Calculated properties

When PF3 adsorbed on Al/Co-terminated CoAl(110) is calculated with detailed balance with unit sticking on r2SCAN+rVV10//rev-vdW-DF2 (remark: the same calculation in rev-vdW-DF2 missed its lab check on binding energies; the slab's lower magnetic state isn't used), the log10(k<sub>des</sub>/s⁻¹) at 200 °C is -7.7, the log10(k<sub>des</sub>/s⁻¹) at 300 °C is -3.5 and the log10(k<sub>des</sub>/s⁻¹) at 400 °C is -0.6.
When one CO molecule in glassy Si<sub>4</sub>O<sub>5</sub>N<sub>2</sub> (bottleneck of a single cell, ring of 7 Si + 1 N + 6 O, center 2 Å from nearest unperturbed host atom, min. contact C–N 2.20 Å) is calculated with r2SCAN on r2SCAN+rVV10 geometries (remark: not checked against measurements; a learned potential made the glass; for the intact gas, which may also react with the glass), the permeation energy barrier ΔE<sub>perm</sub> (top of the easiest pathway through the glass, with the free gas as zero) is 2.72 eV and the E<sub>a</sub> for diffusion (highest transition state on the easiest route through the glass vs. the most stable site) is 2.61 eV.
When the band of the symmetric C-H stretch of CH3 bonded to C (mixed with the symmetric C-H stretch of CH2 bonded to two C; one mode per cell) at the reacting site after the step O-H* + Si(nPr)Cl3 → O-Si(nPr)Cl2* + HCl on α-cristobalite SiO2(101) with 4.9 single silanols per nm² (1.6 nm² cell) is calculated with rev-vdW-DF2 (remark: such values missed their lab check in r2SCAN+rVV10; the product may have lower forms), the harmonic vibrational frequency is 2936 1/cm.
We ran r2SCAN on oxygen interstitial defect in a-In-Zn-O, In/Zn = 2/1 (at a site where it rests at charge 0 as a peroxide ion, with O bonded to In at 2.21 Å, In at 2.27 Å, In at 2.27 Å, and O bonded to In at 2.09 Å, In at 2.36 Å, In at 2.64 Å, Fermi level at the conduction band minimum, against ½O2) (remark: a learned potential made the glass; not checked against measurements, and a related check on crystals missed; one site in one model) and found that its formation energy of the defect in the 0 charge state is 0.81 eV and its formation energy of the defect in the -2 charge state is -0.51 eV.
When the third transition state in the aqueous cleavage of the Si-O bond of Si(OH)3-OAs(OH)2 (a cluster model of arsenic-doped oxide) by HF2⁻ (3 further explicit waters, etchant at 1 mol/L, associative path; at this point: Si-O breaks) is calculated with B3LYP-D4/C-PCM, the d(Si–O) for the bond to the leaving group is 2.248 Å and the imaginary-mode frequency ν<sub>i</sub> (magnitude) is 134 1/cm.
When the etch step *OH + *OH → *O + H2O(g) (H2O forming from OH and a neighbouring OH; once the site has reacted with 2 HCl) on tetragonal SrTiO<sub>3</sub>(001) exposing a bare SrO surface plane (A = 1.21 nm² per surface cell) is calculated with rev-vdW-DF2//r2SCAN+rVV10 (remark: not checked against measurements; the initial surface may have a lower form; the product is barely a minimum), the energy of reaction to the adsorbed products, desorption energy not included is 0.37 eV.
When an I atom (bonded to 3 Zn of the surface) of reacted SiH2I2 (split into H2ISi (on O) and I (on Zn)) on bare amorphous InGaZnO<sub>4</sub> substrate (areal coverage of 0.86 per square nanometer) is calculated with PBEsol ΔSCF on r2SCAN+rVV10 geometries (remark: its lab check passed, but had no case like this; one small patch, and a learned potential made the glass; other products may be lower), the binding energy E<sub>b</sub> of the iodine 3d5/2 level with respect to the vacuum level of the surface without adsorbates (calibrated to one measured line) is 626.48 eV.
We ran ωB97M-V//ωB97X-D3(BJ) on the gas-phase dissociation WO2Me2⁺ → W(O)Me2⁺ + O (remark: not checked against measurements) and found that its E<sub>diss</sub> at 0 K is 4.35 eV.
We ran scalar-relativistic ωB97M-V on the Ba + Pt system (two neutral atoms in free space) (lowest-energy electronic solution found, vs. two non-interacting atoms) (remark: not checked against measurements) and found that its interaction energy ΔE<sub>int</sub> at 0.9 Å is 547.3 eV, its interaction energy ΔE<sub>int</sub> at 1 Å is 340.0 eV and its interaction energy ΔE<sub>int</sub> at 1.1 Å is 211.8 eV.
When the Fe<sub>i</sub> defect in cubic BAs in F-43m, #216 is calculated with DD-RSH-CAM (remark: a lower state may be missing; less sure for a partly filled d or f shell; this method missed its lab check), the (0/+) donor level above the valence band is 1.19 eV and the (0/+) donor level below the conduction band is 0.60 eV.
We ran HSE06 on the N<sub>i</sub>-O<sub>i</sub> complex in 4H-SiC in P6<sub>3</sub>mc, #186 (4H polytype, charge 0, spin 1/2, about Cs symmetry, nucleus: N with 1 C at 1.35 Å and 2 Si at 1.72 to 1.83 Å, part of the defect and with the most spin) (remark: this charge is never the stable one) and found that its net p-electron spin within the atom's projector augmented-wave sphere is 0.254 electrons.
When an O atom (bonded to 3 Ga; 2.80 Å from the defect) at an O vacancy (charge +2; the missing O was bonded to 3 Ga; nearest metals Ga at 2.0 Å, Ga at 2.2 Å, Ga at 2.3 Å, Ga at 3.2 Å and Ga at 3.9 Å) in amorphous indium-gallium oxide (1:5 In:Ga) is calculated with r2SCAN (remark: not checked against measurements; a learned potential made the glass; without the cell's charged background, about 0.2 eV higher per unit of positive charge; with the core hole its sign may differ), the O 1s XPS binding energy shift (initial-state approximation) referenced to the mean of all O sites in the defect-free film is 0.57 eV and the change in the atom's initial-state O 1s binding energy on introducing the defect is 0.79 eV.
We ran ωB97X-D3(BJ) on gaseous W(NtBu) (name: (tert-butylimido)tungsten) and found that its Hirshfeld charge on W is 0.10 e, its net charge on the tert-butylimido ligand from Hirshfeld population analysis is -0.11 e, its Hirshfeld atomic spin population of tungsten is 2.10 and its NtBu spin population (Hirshfeld) is -0.10.
We ran HSE06 ΔSCF on r2SCAN geometries on the As<sub>Si</sub>-C<sub>i</sub> complex in Si (charge -1, atom: C with 2 Si at 1.81 to 1.82 Å and 1 As at 1.88 Å, part of the defect) (remark: such values missed their lab check; one k-point can split like atoms by about 0.3 eV) and found that its C 1s core-level shift with respect to C_Si in the 0 charge state is -2.71 eV.
When an O vacancy (charge +1; the missing O was bonded to 3 In and 1 Zn; nearest metals Zn at 1.8 Å, In at 2.2 Å, In at 2.3 Å, In at 2.5 Å and In at 3.6 Å) in amorphous InGaZnO_x (In/Ga/Zn molar ratio 5/1/3) is calculated with r2SCAN (remark: not checked against measurements; a learned potential made the glass; it may ionize in a larger cell; this form is never the stable one in HSE06), the standard deviation of the full EPR spectrum due to In, Ga and H hyperfine splittings is 63.4 mT, the standard deviation of the complete electron paramagnetic resonance line shape from hyperfine coupling to all indium, gallium and hydrogen nuclei but the single largest contributor is 23.5 mT and the spin-density participation ratio normalised to a cell of about 170 atoms is 0.081.
We ran PBEsol on S substituting for Mo at the coincidence interface of tetragonal MoSi2(110) with Ti(0001) (interfacial solute density of one atom per 0.71 nm², 4:9 surface cells in coincidence at 0.1°, titanium layer strained by 2.8% and 2.5%) (remark: the same calculation in r2SCAN missed its lab check; an idealized interface, with no sites tried inside the Ti; the conductor would break within itself first) and found that its Rice-Wang ΔW<sub>sep</sub> per solute, solute retained on the cleaved MoSi<sub>2</sub> surface (< 0 embrittling) is -1.07 eV.
When a Ga atom (bonded to 5 O; 3.56 Å from the defect) at interstitial H (charge -1; as a hydroxyl; nearest metals Ga at 2.4 Å, Ga at 2.7 Å, Ga at 3.6 Å, Ga at 3.7 Å and Ga at 3.7 Å) in amorphous Ga2O3 is calculated with LAK on r2SCAN geometries (remark: such values missed their lab check; a learned potential made the glass; metals trap two of the electrons, and in HSE06 such forms are almost never as stable as charge +1), the ⁷¹Ga C_Q is -9.6 MHz.
When tetragonal (P42/nmc) ZrO2 with Ge on 6.25% of the cation sites and uncompensated vacancies on 3.12% of the O sites (stress-free, one quasi-random Zr30Ge2O62 cell) is calculated with PBEsol (remark: the same calculation in r2SCAN+rVV10 missed its lab check), the orientationally averaged static dielectric constant, clamped cell is 41.9, the lowest principal static κ at fixed strain is 21.5, the intermediate principal static κ at fixed strain is 49.0 and the largest principal static dielectric constant at fixed strain is 55.2.
When the fcc Rh(001) / 4 atomic planes of rock-salt TiN(001) / fcc Rh(001) junction (listed from the bottom up, matched at 5:4:5 surface cells, strained by up to 0.3%, each crystal's close-packed rows turned from the last one's by 27° then 27°) is calculated with r2SCAN + Landauer transport (remark: this method missed its lab check on sharp joins of pure metals; an idealized interface; it has moments that may be an artifact), the resistance-area product is 2.55 fΩ m², the R̄ is 85.9 % and the Landauer conductance per unit area is 0.3367 ×10¹⁵ S/m².
We ran r2SCAN ΔSCF on HSE06 geometries on an O atom (bonded to 2 Ge at 1.73 to 1.74 Å with an angle of 128°; 4.8 Å into the amorphous GeO2 from the interface) in a stack of Ge(001) with an overlayer of GeO<sub>2</sub> (remark: atoms' shifts narrowly missed their lab check; one small model of the interface) and found that its O 1s binding energy shift relative to the average inside the amorphous GeO<sub>2</sub> is 0.25 eV.
When the Mg<sub>Hf</sub>-V<sub>O</sub> complex in HfZrO<sub>4</sub> in Pc, #7 (polar orthorhombic phase, Hf and Zr in alternate (001) planes, charge 0, on the O site with 2 Hf at 2.04 to 2.13 Å and 1 Zr at 2.17 Å, atom: O with 2 Zr at 2.09 to 2.22 Å, 1 Mg at 2.12 Å and 1 Hf at 2.15 Å, 2.1 Å from the defect) is calculated with PBEsol ΔSCF on r2SCAN geometries (remark: such values missed their lab check), the ΔE<sub>B</sub>(O 1s) relative to the same site in the perfect lattice is -0.43 eV and the O 1s core-level shift with respect to the site-averaged pristine bulk value is -0.20 eV.
When the reaction tmm* → CH2C(CH)CH2* + H* on Mo/N-terminated β-Mo2N(001) (tmm: trimethylenemethane) is calculated with RPBE//rev-vdW-DF2 (remark: not checked against measurements; the program warned about an electronic state), the reaction energy with each species adsorbed separately is 0.07 eV.
We ran r2SCAN on Er on Zr's site in PbZrO3 in Pbam and found that its number of unpaired non-4f electrons (q = 0) is 1 and its number of unpaired non-4f electrons (q = -1) is 0.0.
When interstitial oxygen in an m-HfO<sub>2</sub>(010) stack contacted on both sides by TiN(001) electrodes (at a distance of 9.4 Å from the surface atomic plane of the electrode at interface 1, within monoclinic HfO<sub>2</sub>, areal concentration 9.4×10¹³ cm⁻²) is calculated with r2SCAN (remark: one site in one model; the defect moves or rebonds away from this site), the charge state q(E<sub>F</sub> = E<sub>F</sub>,electrode) is -2 e, the defect-induced gain in Bader electrons of the electrode is -0.89, the Bader charge of the O atom is -1.39 e and the length of the shortest bond formed by the O atom, with Hf is 2.15 Å.